compound & space group & system & functional & remark & result \\
\hline
gaseous Si(NH2)4 & - & name: tetraaminosilane & ωB97X-D3(BJ) & - & Si(center)–N(ligand) distance 1.720 Å; min ∠N-Si-N 103 degrees; widest N–Si–N angle 124 degrees \\
hydroxylated m-ZrO2(-111) with 4.5 bridging OH/nm² & - & reaction O-H* + HfCp2Me2 → O-Hf(C5H5)Me2* + CpH (HfCp2Me2 = bis(cyclopentadienyl)dimethylhafnium), 10 Pa gas pressure, 1.33 nm² cell & transition-state theory on rev-vdW-DF2//r2SCAN+rVV10 & this method missed its lab check on sticking probabilities; a lower path may exist; includes a rearrangement of the surface; with estimated vibrations & log10(net TOF / s⁻¹) at 150 °C, without competing reactions -1.9; log10(net TOF / s⁻¹) at 250 °C, without competing reactions -2.0; log10(net TOF / s⁻¹) at 350 °C, without competing reactions -2.0; log10(net TOF / s⁻¹) at 450 °C, without competing reactions -2.0 \\
non-crystalline InGaZnO4 formed by cooling at 3 kelvin per picosecond & - & O atom (bonded to 1 In, 1 Ga and 2 Zn at 1.87 to 2.24 Å), defect-free quenched configuration #2 & r2SCAN meta-GGA & such values missed their lab check; a learned potential made the glass & ¹⁷O quadrupolar coupling constant C_Q -2.97 MHz; quadrupolar asymmetry 0.88 \\
antipolar orthorhombic (Pbca) HfO2 with Si on 6.25% of the cation sites, with the dopants filling adjacent cation planes in turn, normal to the polar phase's c axis & - & supercell of Hf30Si2O64, σ_ij = 0 for all components & DFT (PBEsol) & not checked against measurements & theoretical bandgap energy (counting any defect levels) 4.1 eV \\
Pb & Fm-3m, #225 & ISF lying in the (111) plane & r2SCAN meta-GGA & - & planar fault energy 55.2 mJ/m²; unrelaxed fault energy 56.8 mJ/m² \\
amorphous Ta2O5 surface with an OH density of 4.7 nm⁻² & - & tetrakis(dimethylamido)hafnium adsorbed on a full inhibitor layer of acetylacetone (enol) (bound by Hacac + OH* → C5H7O2* + H2O; 3.1 per nm²), 1.27 nm² supercell & r2SCAN+rVV10 & not checked against measurements; one patch of a glass that a learned potential made; the slab has a lower form & molecular adsorption energy (negative if bound) -0.85 eV \\
a-SiO2 surface terminated by 4.1 Si-CH3 nm⁻² & - & reaction MoOCl4 → MoOCl3* + Cl* (opening one of the surface's Si-O bonds), 10 Pa gas pressure, 1.45 nm² cell & transition-state theory on optB88-vdW//r2SCAN+rVV10 & r2SCAN+rVV10 missed its lab check on sticking probabilities; a higher saddle may lie on the way; may include the release of crowding strain; one patch of a glass that a learned potential made; the product can fall back, so it assumes a further step that takes 1 s; the slab may have a lower form; with estimated vibrations & log10(net TOF / s⁻¹) at 150 °C, without competing reactions -17.6; log10(net TOF / s⁻¹) at 250 °C, without competing reactions -16.8; log10(net TOF / s⁻¹) at 350 °C, without competing reactions -16.2; log10(net TOF / s⁻¹) at 450 °C, without competing reactions -15.8 \\
ring-C6 adsorbed on Si-terminated tetragonal WSi2(112) & - & ring-C6: a ring of bare carbon atoms & r2SCAN+rVV10//rev-vdW-DF2 & the same calculation in rev-vdW-DF2 missed its lab check; the surface itself rearranges; a pose that displaces a surface atom is lower & formation energy ΔE_f with respect to gaseous CH4 and H2 12.98 eV \\
Ir substituting for one Ni atom at a depth of 4.2 Å in Al/Ni-terminated NiAl(110) & - & - & rev-vdW-DF2 & - & z(Ir) − z(top atoms of clean surface) -4.14 Å; distance of Ir from the ideal lattice position 0.02 Å; shortest Ir–Al distance 2.54 Å; shortest Ir–Ni distance 2.86 Å; net charge on iridium (Bader partitioning) -3.09 e; maximum displacement of the host atoms 0.08 Å \\
gas-phase dissociation AlHMe2 → AlHMe + CH3 & - & - & CCSD(T)//ωB97X-D3(BJ) & not checked against measurements & bond dissociation energy D_0 3.52 eV \\
Si-doped Ru(10-11) (one substitutional dopant, site 2.3 Å below the surface) & - & - & BEEF-vdW on rescaled rev-vdW-DF2 geometries & the same calculation in rev-vdW-DF2 missed its lab check on pure metals & ΔE_sub (Si from Si(s), Ru to Ru(s)) -0.40 eV; impurity segregation energy, E(this site) − E(same site type 4.4 Å deep) 0.03 eV \\
MgO & - & substitutional niobium on the magnesium site, neutral charge state, spin magnetic moment 3 μ_B & PBEsol (partly with r2SCAN force constants) + T-matrix and Boltzmann transport & the same calculation in r2SCAN missed its lab check; leaves out scattering by the defect's spin or reorientation & defect concentration for a 10% reduction in lattice thermal conductivity at 300 K 2.4e+19 cm^-3; defect concentration for a 50% reduction in lattice thermal conductivity at 300 K 4.1e+20 cm^-3 \\
single fluorine atom adsorbed on a suspended GaTe monolayer & - & - & rev-vdW-DF2 & the same atoms are lower as another defect; such values missed their lab check & transition level ε(+/0) measured from the VBM 0.70 eV; transition level ε(+/0) measured down from the CBM 0.75 eV; vacuum-aligned ε(+1/0) -4.79 eV; transition level ε(0/−) measured from the VBM 0.75 eV; transition level ε(0/−) measured down from the CBM 0.70 eV; vacuum-aligned ε(0/-1) -4.75 eV \\
Eu-substituted polar orthorhombic HfO2 with Eu on 6.25% of cation sites and 1.56% of the O sites vacant to compensate it & - & no applied stress, one SQS realization with cell contents Hf30Eu2O63 & r2SCAN+rVV10 & - & V per cation 33.59 Å³; mean polar displacement of the anions from their fluorite sites 0.275 Å \\
the gas-phase dissociative electron attachment e⁻ + CuCp(PMe3) → Cu(PMe3) + Cp⁻ & - & - & PBE0-D3(BJ)//ωB97X-D3(BJ) & not checked against measurements & reaction threshold energy from thermochemistry at 0 K 1.84 eV \\
wurtzite BeO with Zn on 8.33% of the cation sites & - & stress-free, one quasi-random Be44Zn4O48 cell & HSE06 hybrid DFT & not checked against measurements & static dielectric tensor component ε_11 = ε_22 at constant strain (3 ∥ c) 7.07; static dielectric constant along c at fixed strain 7.91; high-frequency dielectric constant perpendicular to the c axis 3.01; optical dielectric constant along the c-axis 3.06 \\
amorphous Al2O3 surface with an OH density of 7.2 nm⁻² & - & methoxytrimethylsilane adsorbed, 1.11 nm² supercell & transition-state theory on HSE06-D3(BJ)//r2SCAN+rVV10 & not checked against measurements; one patch of a glass that a learned potential made; the slab has a lower form & k_B T² d ln k_des/dT for molecular desorption at 250 °C 1.04 eV; base-10 logarithm of the rate constant for desorption of the intact molecule in s⁻¹ at 150 °C 6.6; base-10 logarithm of the rate constant for desorption of the intact molecule in s⁻¹ at 250 °C 8.9; base-10 logarithm of the rate constant for desorption of the intact molecule in s⁻¹ at 350 °C 10.5; base-10 logarithm of the rate constant for desorption of the intact molecule in s⁻¹ at 450 °C 11.7 \\
Zn-doped anatase TiO2 (1 Zn substituting for Ti and 1 interstitial Zn per 8 formula units) & - & most stable of the configurations tested, unstressed, P1 space group, axes in the ideal anatase setting with a ≤ b & DFT (PBEsol) & the same calculation in r2SCAN+rVV10 missed its lab check; the cell is polar, so this may be a frozen ferroelectric's response & frequency of the soft mode polarized along a 139 cm⁻¹; ω_soft (E ∥ b) 189 cm⁻¹; frequency of the c-polarised soft phonon 250 cm⁻¹; fractional soft-mode contribution to ε_ion along a 0.10; soft-mode fraction of the ionic dielectric tensor component ε_ion,bb 0.10; soft-mode share of the c-axis lattice permittivity 0.11 \\
homoepitaxial Al adatom on fcc Al(110) & - & larger supercell (160 sites), unreconstructed surface & RPBE & the same calculation in r2SCAN missed its lab check; this ideal face wouldn't be stable in equilibrium & barrier height for migration along the [-110] direction 0.38 eV; E_m (⊥ [-110]) 0.38 eV \\
C replacing O in the TaN(001) / a-Al2O3 / TaN(001) stack with 4.8 O atoms per nm² in excess & - & distance to the outermost electrode plane 2.1 Å, interface 1, neighbours: 2 Al, 1 Ta, sheet density 8.0×10¹³ cm⁻² & HSE06 hybrid DFT & one site in one model & Bader electron transfer from the defect to the electrode -0.27; Bader charge of the C atom -1.83 e \\
unimolecular decomposition of C2HF5(g) to C2F5(g) and H(g) & - & parent molecule: pentafluoroethane & r2SCAN-D4//ωB97X-D3(BJ) & not checked against measurements & bond dissociation energy D_0 4.12 eV \\
gas-phase dissociation GaMe2(NEt2) → GaMe2 + NEt2 & - & - & PBE0-D3(BJ)//ωB97X-D3(BJ) & not checked against measurements & bond dissociation energy D_0 3.22 eV \\
silicon adatom on a (011)-oriented, Si-terminated surface of MnP-structure IrSi & - & unreconstructed, termination with the lowest surface energy & RPBE + transition-state theory with r2SCAN vibrations & the same calculation in r2SCAN missed its lab check on pure metals' adatoms; the perfect crystal would probably distort at 0 K; the crystal distorts easily, so it may depend on the cell; may not be converged with the cell's size & log10 [δ_sD_s (cm³/s)] along [100], 100 °C, stoichiometric compound -38.1; log10 [δ_sD_s (cm³/s)] along [100], 300 °C, stoichiometric compound -28.2; log10 [δ_sD_s (cm³/s)] along [100], 400 °C, stoichiometric compound -25.5 \\
Ta adatom on bcc Mo(211), one per surface cell & - & surface unit cell of area 146 Å² & r2SCAN meta-GGA & - & mean Mo–Ta bond distance across the interface between added atoms and substrate 2.81 Å \\